Calculated properties

cubic double perovskite Cs2NaBiI6
functional: DFT-PBE
ΔEf: -1.08 eV atom⁻¹